Crystal & Space group & Case & Functional & Shortest Li–N bond length, q = +1 [Å] \\
\hline
Al$_3$YN$_4$ & Cm & interstitial lithium atom, ordered alloy & r2SCAN & 2.07 \\